Simulation summary

amorphous InGaZnO_x (In/Ga/Zn molar ratio 3/2/1), Ga atom (bonded to 5 O; 3.20 Å from the defect) at an O vacancy holding one H (charge +1; as H on metal; the missing O was bonded to 1 In, 1 Ga and 2 Zn; nearest metals Ga at 1.9 Å, Zn at 2.3 Å, In at 2.5 Å, Zn at 2.6 Å and Ga at 3.2 Å) by DFT-r2SCAN (remark: such values missed their lab check; a learned potential made the glass; includes a lasting rearrangement of the glass) => NQCC C_Q for Ga-71 17.2 MHz, η (EFG) 0.64
non-crystalline HfO2 carrying 6.7 fluorine atoms per nm² of surface, surface Hf atom (bonded to 5 O and F, and to C of the adsorbate; 3.3 Å below the adsorbate-free surface's top heavy atom) beside intact adsorbed GaMe3, 0.84 nm⁻² coverage by r²SCAN on r²SCAN+rVV10 geometries (remark: one small patch, and a learned potential made the glass; the surface is metastable, as it has a lower form) => ground-state q_Bader(Hf) 2.62 e, net Bader charge of the core-ionized hafnium atom, core-hole charge included 2.72 e
amorphous In-Ga-Zn oxide (In:Ga:Zn = 1:2:1), In atom (bonded to 6 O; 2.70 Å from the defect) at interstitial H (charge +1; as a hydroxyl; nearest metals Ga at 2.3 Å, Ga at 2.6 Å, In at 2.7 Å, Ga at 2.8 Å and In at 3.0 Å) by LAK on r²SCAN geometries (remark: such values missed their lab check, which had only other elements; a learned potential made the glass) => ¹¹⁵In quadrupolar coupling constant C_Q 216 MHz
bare α-quartz SiO2(0001) closed by siloxane bridges, etch step (*O)3SiF + HF(g) → (*O)2SiF2 + *OH (HF breaking the Si-O back bond; once the site has reacted with 1 HF), in-plane cell area of 1.44 nm² by r²SCAN+rVV10 => Si-F distance at the transition state (a bond that the reaction forms) 1.87 Å, O-H distance at the transition state (a bond that the reaction forms) 1.14 Å, scissile F–H bond length in the transition structure 1.23 angstrom, scissile Si–O bond length in the transition structure 1.73 angstrom, lower bound on the imaginary frequency of the transition state 764 1/cm
Nb(110) (clean surface), ordered monolayer of the thiol C12H26S (R-SH → RS* + ½ H2, R = dodecyl), grafting density 3.72 molecules/nm², 2 per simulation cell by BEEF-vdW on rev-vdW-DF2 geometries (remark: this kind of calculation missed its lab check; such changes were mostly too negative) => work function change upon coating -1.79 eV
tetragonal lead titanium oxide (space group No. 99), Au at the Pb position by DFT-HSE06 (remark: spin-orbit coupling matters here, and is left out; less sure for a partly filled d or f shell; the host's gap is unsure) => (+1/-1) thermodynamic transition level above the valence band edge 1.31 eV, (+1/-1) thermodynamic transition level below the conduction band edge 1.80 eV
hydroxylated α-Al2O3(0001) surface with 15.3 bridging OH groups per nm², Mo atom (in a molecule with no bond to the surface; bonded to 4 N) of intact adsorbed Mo(NtBu)2(NMe2)2, 0.73 nm⁻² coverage by r²SCAN ΔSCF on r²SCAN+rVV10 geometries (remark: its lab check passed, but had no case like this; its calibration, in a metal, may not carry over; less sure for a transition metal in a compound) => binding energy Eb of the molybdenum 3d5/2 level with respect to the vacuum level of the surface without adsorbates (calibrated to one measured line) 234.58 eV
zinc-blende boron monophosphide (space group No. 216), Cl interstitial, charge +1, defect conc. 1E20 cm-3, w/o free-carrier scattering by r²SCAN + T-matrix and Boltzmann transport (remark: this method missed its lab check on dopants that give free carriers) => mean inverse phonon lifetime at 1.5 THz from defect-induced force-constant changes alone 0.033 ns⁻¹, mean inverse phonon lifetime at 2 THz from defect-induced force-constant changes alone 0.11 ns⁻¹, mean inverse phonon lifetime at 3 THz from defect-induced force-constant changes alone 0.64 ns⁻¹, mean inverse phonon lifetime at 4 THz from defect-induced force-constant changes alone 2.9 ns⁻¹, mean inverse phonon lifetime at 6 THz from defect-induced force-constant changes alone 85 ns⁻¹, mean inverse phonon lifetime at 8 THz from defect-induced force-constant changes alone 93 ns⁻¹
carborundum (space group No. 186), wurtzite, (0001)[2-1-10] shear, all other stress components relaxed by DFT-r2SCAN (remark: on a k-mesh that may miss the band edges) => calculated energy gap Eg at a shearing strain of 0% 2.65 eV, calculated energy gap Eg at a shearing strain of 1.4% 2.63 eV, calculated energy gap Eg at a shearing strain of 3.5% 2.56 eV, calculated energy gap Eg at a shearing strain of 7% 2.44 eV, calculated energy gap Eg at a shearing strain of 10.5% 2.33 eV, calculated energy gap Eg at a shearing strain of 14% 2.25 eV
monoclinic ZrO2 (space group P21/c), vanadium (V, which isn't a vacancy) on Zr's site, charge +2, spin 1/2, about C1 symmetry, nucleus: O with 4 Zr at 2.15 to 2.30 Å, 2.54 Å from the atom with the most spin by DD-PBE0 on HSE06 geometries (remark: a lower, rearranged state exists) => Fermi contact hyperfine coupling a_iso of ¹⁷O -4.54 MHz, A_dip(¹⁷O) (A∥ = A_iso + 2A_dip) -3.79 MHz, ¹⁷O quadrupolar coupling constant CQ -0.74 MHz, local spin population from Voronoi analysis 0.019 electrons
gaseous Mo(acac)3, name: tris(acetylacetonato)molybdenum by ωB97M-V without VV10//ωB97X-D3(BJ) (remark: not checked against measurements) => mean electronic polarisability at zero frequency 38.0 Å³
amorphous InGaZnO_x (In/Ga/Zn molar ratio 1/1/4), Zn atom (bonded to 5 O; 3.45 Å from the defect) at interstitial H (charge -1; as H on metal; nearest metals Zn at 1.7 Å, In at 2.0 Å, Zn at 2.8 Å, In at 3.3 Å and Zn at 3.4 Å) by DFT-r2SCAN (remark: such values missed their lab check; a learned potential made the glass; usually not the lowest form at this charge) => electric quadrupole interaction constant C_Q(⁶⁷Zn) -18.2 MHz, η (EFG) 0.31